Simulation summary

formula & symmetry & system & theory & remark & electron affinity [eV] & experimental value \\
\hline
trigonal Li2SnN2(11-20) slab & P-3m1, #164 & 9.8 Å thick film & rVV10 & - & 3.79 & - \\
4H-SnS2 & P63mc & sheet, 4 layers & PBE+D3(BJ) & doubtful & 5.33 & SnS2 (P-3m1): electron affinity 4.16 eV (single crystal, 300 K, slight surface contamination, possible band bending, XPS and IPES) \\